First-principles data

Fe2GeO4 [Fd-3m] was studied in Boltzmann equation in r2SCAN+U (remark: without scattering by spins), where its minimum over directions of the lattice thermal conductivity κl at 300 K from Boltzmann transport using r2SCAN with a Hubbard U correction equals 12.72 W/m·K and its average κ_lat (r2SCAN+U, 300 K) equals 13.4 W/m·K. A (201) slab of orthorhombic Sc4As3Se [Cmmm, #65] was studied in r²SCAN, where its surface formation energy equals 0.7 J/m^2.